Simulation summary

decomposition of chemisorbed HI into hydrogen and iodine adatoms on Rh(111) pre-covered with 6.0 iodine atoms per nm², cell cross-section 1.01 nm^2 by harmonic transition-state theory on rev-vdW-DF2 (remark: this method missed its lab check on clean surfaces' barriers; any barrier to entering the layer is left out; the saddle is mainly another motion than the bond's breaking) → log10 of the reactive sticking probability at 300 °C, assuming no blocking by the layer 0.0
reaction Ru(EtCp)(dmpd)* → Ru(CH3C(CH)CHC(CH2)CH3)(EtCp)* + H* on Ru(0001) precovered with 7.5 O per nm², 1.59 nm² cell, dmpd: 2,4-dimethylpentadienyl by harmonic transition-state theory on optB88-vdW//rev-vdW-DF2 (remark: the same calculation in rev-vdW-DF2 missed its lab check on clean surfaces' barriers; any barrier to entering the layer is left out; may be too fast, as any rise to the separated fragments isn't counted) → log10 of the reactive sticking probability at 300 °C, assuming no blocking by the layer 0.0
MoO2Cl2* dissociation to MoO2Cl* + Cl* on Cl/Mo(110) with an initial coverage of 5.3 Cl atoms/nm², cell cross-section 1.12 nm^2 by harmonic transition-state theory on optB88-vdW//rev-vdW-DF2 (remark: the same calculation in rev-vdW-DF2 missed its lab check on clean surfaces' barriers; the layer rearranges into a higher form than its reference, and a lower one may exist; may be too fast, as any rise to the separated fragments isn't counted) → log10 of the reactive sticking probability at 300 °C, assuming no blocking by the layer 0.0
reaction Ir(EtCp)(chd)* → Ir(cyclo[C(CHCH3)CHCHCHCH])(chd)* + H* on Ir(111) precovered with 7.4 O per nm², 1.61 nm² cell, chd: 1,3-cyclohexadiene by harmonic transition-state theory on RPBE//rev-vdW-DF2 (remark: the barrier may be too high, as the path starts above the reactants' lowest state; any barrier to entering the layer is left out; may be too fast, as any rise to the separated fragments isn't counted) → log10 of the reactive sticking probability at 300 °C, assuming no blocking by the layer -21.1